{"compound": "Ga4NAs3", "space_group": "Amm2", "method": "DFT-HSE06", "remark": "without LO-TO splitting", "ω_max(Γ) [cm^-1]": 494}
{"compound": "GaGe2Sb", "space_group": "I-42d", "system": "at 3 GPa", "method": "MACE-MPA-0 (machine-learned potential)", "remark": "without LO-TO splitting", "ω_max(Γ) [cm^-1]": 272}
{"compound": "baddeleyite-type titanium dioxide", "system": "+3% biaxial strain in the (001) plane, other dimensions held", "method": "PET-MAD-S 1.6 (machine-learned potential)", "remark": "without LO-TO splitting", "ω_max(Γ) [cm^-1]": 778, "lab value": "unstrained TiO2 (rutile, P42/mnm): highest zone-centre phonon = 826 cm⁻¹ (single crystal, B2g mode)"}
{"compound": "Li2HgS2", "space_group": "I4/mmm", "method": "DFT-PBEsol", "remark": "without LO-TO splitting", "ω_max(Γ) [cm^-1]": 370}
{"compound": "ordered Mg0.4Zn0.6Se", "space_group": "I-4m2", "method": "DFT-r2SCAN", "remark": "without LO-TO splitting", "ω_max(Γ) [cm^-1]": 349}
{"compound": "TiCoSi", "space_group": "P-62m", "system": "+1.2% uniaxial strain along [11-20]", "method": "DFT-PBEsol", "remark": "without LO-TO splitting", "ω_max(Γ) [cm^-1]": 448}
{"compound": "Li4ZnAs2", "space_group": "R-3m", "method": "DFT-PBEsol", "remark": "without LO-TO splitting", "ω_max(Γ) [cm^-1]": 377}
{"compound": "full-Heusler Co2FeSi", "system": "+2.25% biaxial strain in the (001) plane, other dimensions held", "method": "DFT-r2SCAN", "remark": "without LO-TO splitting", "ω_max(Γ) [cm^-1]": 305}
{"compound": "KAg2SbSe4", "space_group": "I-42m", "method": "DFT-r2SCAN", "remark": "without LO-TO splitting", "ω_max(Γ) [cm^-1]": 248}
{"compound": "MgGa2SiN4", "space_group": "I-42m", "method": "DFT-PBEsol", "remark": "without LO-TO splitting", "ω_max(Γ) [cm^-1]": 795}
{"compound": "BiSAt", "space_group": "P21/m", "method": "HSE06+D3(BJ)", "remark": "without LO-TO splitting", "ω_max(Γ) [cm^-1]": 258}
{"compound": "PdTl2F6", "space_group": "Fm-3m", "system": "-0.75% uniaxial strain along [110]", "method": "DFT-PBEsol", "remark": "without LO-TO splitting", "ω_max(Γ) [cm^-1]": 586}